First-principles data

Task: estimate the binary-encounter-Bethe (BEB) theory on G0W0 levels//ωB97X-D3(BJ) result for gaseous ZnF (name: zinc monofluoride) (remark: not checked against measurements).
Answer: electron energy at the peak of the ionization cross section 109 eV

Q: What does DD-r²SCAN give for a Si-on-Hf antisite defect in hafnium silicate (HfSiO4) (I41/amd, #141) (net spin 0 μB at charge 0 and 1 μB at charge -1) (remark: such values missed their lab check)?
A: The emission width at 0 K (hole capture at charge -1) is 0.50 eV.

Task: estimate the HSE06 result for near-interfacial Ga_i defect in an a-Al2O3/a-InGa3Zn2O8 stack (6.8 Å into the amorphous InGa3Zn2O8 from interface 1, bonded to 4 O at charge +3, bonded to 1 In + 3 O at charge +1) (remark: one site in one model; one charge is only metastable; the glass itself may hold the carrier; not converged with the cell's size; this method missed its lab check).
Answer: transition level above valence band of amorphous InGa3Zn2O8 (+3/+1) 2.97 eV, transition level below conduction band of amorphous InGa3Zn2O8 (+3/+1) -0.11 eV, transition level above valence band of amorphous Al2O3 (+3/+1) 2.75 eV and transition level below conduction band of amorphous Al2O3 (+3/+1) 2.69 eV

Q: What does r²SCAN give for a Zn atom (bonded to 4 O; 2.74 Å from the defect) at interstitial H (charge -1; as a hydroxyl; nearest metals Zn at 2.3 Å, In at 2.5 Å, Zn at 2.5 Å, Zn at 2.7 Å and In at 3.0 Å) in a-In-Zn-O (cation ratio In:Zn = 1:1) (remark: such values missed their lab check; a learned potential made the glass; it may ionize in a larger cell; metals trap two of the electrons, and in HSE06 such forms are almost never as stable as charge +1; includes a lasting rearrangement of the glass)?
A: The quadrupole coupling C_Q of ⁶⁷Zn is 28.6 MHz and the field-gradient asymmetry η is 0.77.

Task: estimate the rev-vdW-DF2 result for atomic H adsorbed on Ru(10-15) precovered with 1.8 dmbd per nm² (1.69 nm² cell, dmbd: 2,3-dimethylbutadiene) (remark: this method missed its lab check on clean surfaces).
Answer: formation energy (against H2(g)) -0.65 eV

Q: What does DD-PBE0 on HSE06 geometries give for substitutional Pd in carbon (C) (Fd-3m, #227) (charge +1, spin 1/2, about C3v symmetry, nucleus: C with 4 C at 1.49 to 1.56 Å and 1 Pd at 2.51 Å, 1.49 Å from the atom with the most spin, mean of 3 alike)?
A: The isotropic ¹³C hyperfine coupling a is -18.6 MHz, the axial ¹³C hyperfine coupling b (A∥ = a + 2b) is 1.01 MHz and the net spin on the atom (in its Voronoi cell) is 0.001 electrons.

Task: estimate the r²SCAN result for a Ga atom (bonded to 4 O; 3.01 Å from the defect) at an O vacancy holding one H (charge +1; as H on metal; the missing O was bonded to 2 Ga and 1 Zn; nearest metals Ga at 1.6 Å, Zn at 2.6 Å, Ga at 2.7 Å, Ga at 2.9 Å and Ga at 3.1 Å) in amorphous multicomponent oxide with In, Ga and Zn cations in a mole ratio of 1:2:1 (remark: such values missed their lab check; a learned potential made the glass).
Answer: quadrupole coupling C_Q of ⁷¹Ga 11.2 MHz and field-gradient asymmetry η 0.50

Q: What does PBE0-D3(BJ)/SMD//B3LYP-D4 with 12 explicit outer waters give for the equilibrium in water between reactants [Sb(OH)6]⁻ + H3PO4 and products [Sb(H2PO4)(OH)5]⁻ + H2O (ligand, in any protonation state: phosphate) (remark: not checked against measurements, and ωB97M-V/SMD's mean absolute error on binding constants is 2.5 log units)?
A: The log10 of the equilibrium constant at 25 °C is 0.8.